Simulation summary

PBEsol ΔSCF on r²SCAN+rVV10 geometries run on clean NiSi(010) surface (indexed in Pnma with b as the shortest axis), surface Ni atom (bonded to 4 Si, and to C and Al of the adsorbate; 0.2 Å above the adsorbate-free surface's top heavy atom) beside reacted AlEt3 (split into C4H10Al (on Ni) and C2H5 (on Si)), coverage 0.89 per nm² (remark: its lab check passed, but had no case like this; the thin slab distorts; the surface is metastable, as it has a lower form; other products may be lower) finished: Ni 2p3/2 core-level shift with respect to the substrate line = -0.50 eV